* KNaLiVS4 [I-4]: DFT (LDA) hole effective mass (harmonic mean over directions) 2.382 m0
* Na2TaBiO6 [Fm-3m]: MS1 (remark: doubtful) hole effective mass (harmonic mean over directions) 1.568 m0
* BeZn3S4 [P-4m2]: DFT (LDA) hole effective mass (harmonic mean over directions) 0.402 m0
* CaMg5P4 [P-3m1, trigonal]: DFT-PBEsol hole effective mass (harmonic mean over directions) 0.309 m0, G_VRH 35.74 GPa, VRH-averaged elastic modulus E 90.00 GPa, single-crystal elastic constant C11 117.8 GPa, single-crystal elastic constant C12 50.45 GPa
* SrGaAs [P3m1, trigonal]: revTPSS (remark: doubtful: the gap is so narrow that the bands may be inverted) hole effective mass (harmonic mean over directions) 0.277 m0
* Ga2AlPAs2 [Cm, monoclinic]: DFT-PBEsol hole effective mass (harmonic mean over directions) 0.190 m0, G_VRH 44.52 GPa, VRH-averaged elastic modulus E 111.5 GPa, Poisson's ratio from the Hill-averaged bulk and shear moduli 0.252, empirical-model Hv 6.723 GPa
* LaInS2 [R-3m, rhombohedral]: DFT-PBEsol hole effective mass (harmonic mean over directions) 0.354 m0, G_VRH 20.60 GPa, VRH-averaged elastic modulus E 53.41 GPa, single-crystal elastic constant C11 73.92 GPa, single-crystal elastic constant C12 25.90 GPa
* FrLiMgTeSe [C222_1, orthorhombic]: DFT-PBEsol (remark: doubtful) hole effective mass (harmonic mean over directions) 1.430 m0
* Cs2N3Br [P4/mbm, tetragonal]: mBEEF (remark: doubtful) hole effective mass (harmonic mean over directions) 3.684 m0
* BaAl2S4 [I422, tetragonal]: DFT (LDA) (remark: doubtful) hole effective mass (harmonic mean over directions) 0.762 m0
* TlK2InCl4 [P2/m, monoclinic]: DFT (LDA) (remark: doubtful) hole effective mass (harmonic mean over directions) 2.066 m0
* Cs2MgZnSTe2 [Cm, monoclinic]: DFT (r2SCAN) hole effective mass (harmonic mean over directions) 0.689 m0
* Y2ZnGeO6 [R-3, rhombohedral]: MS1 (remark: doubtful) hole effective mass (harmonic mean over directions) 1.575 m0
* InSbF6 [C2/m]: MGGAC (remark: doubtful) hole effective mass (harmonic mean over directions) 1.319 m0
* ZrSn5N8 [R-3m, rhombohedral]: DFT (r2SCAN) (remark: doubtful) hole effective mass (harmonic mean over directions) 1.233 m0
* Be2Mg2Se3Te [R3m]: rSCAN hole effective mass (harmonic mean over directions) 0.425 m0
* Ba2SnF6 [Immm, orthorhombic]: WC hole effective mass (harmonic mean over directions) 2.658 m0
* SrCaPCl [P3m1, trigonal]: mTASK (remark: doubtful) hole effective mass (harmonic mean over directions) 1.594 m0
* SrNb2O6 [C2/m]: DFT (r2SCAN) (remark: doubtful) hole effective mass (harmonic mean over directions) 1.379 m0
* RbCsZn2P2 [P-3m1]: optB86b-vdW hole effective mass (harmonic mean over directions) 0.177 m0
* BaRaPd2O6 [P3m1, trigonal]: DFT (r2SCAN) (remark: doubtful) hole effective mass (harmonic mean over directions) 2.096 m0
* BeZn3S2Se2 [Cmm2, orthorhombic]: AM05 hole effective mass (harmonic mean over directions) 0.400 m0
* VCoGe [F-43m, cubic]: HLE16 hole effective mass (harmonic mean over directions) 0.621 m0
* CsNaPdH2 [I4mm]: M11-L (remark: doubtful: the gap is so narrow that the bands may be inverted) hole effective mass (harmonic mean over directions) 1.194 m0
* InBr2I [C2/m]: DFT (LDA) (remark: doubtful) hole effective mass (harmonic mean over directions) 0.597 m0
* Sn3S4Se2 [P3m1, trigonal]: r2SCAN+D3(BJ) hole effective mass (harmonic mean over directions) 0.628 m0
* ZnGa2Se2Te2 [P1]: DFT (LDA) hole effective mass (harmonic mean over directions) 0.215 m0
* In3Ga3As2P4 [Pmm2, orthorhombic]: EV93 hole effective mass (harmonic mean over directions) 0.206 m0
* PbAl4Sb4S [R3m]: TASK hole effective mass (harmonic mean over directions) 0.298 m0
* BaSrBiAsO6 [R3, rhombohedral]: DFT (r2SCAN) hole effective mass (harmonic mean over directions) 0.857 m0
* Ba3MgO4 [Pm-3m, cubic]: DFT-PBEsol hole effective mass (harmonic mean over directions) 0.807 m0, G_VRH 42.35 GPa, VRH-averaged elastic modulus E 108.8 GPa, ω_max(Γ) of the simulation cell 290.6 cm^-1, Poisson's ratio from the Hill-averaged bulk and shear moduli 0.284, isotropic aggregate VP 5.034 km/s
* MgHfO3 [R-3, rhombohedral]: r2SCAN+D3(BJ) (remark: doubtful) hole effective mass (harmonic mean over directions) 2.127 m0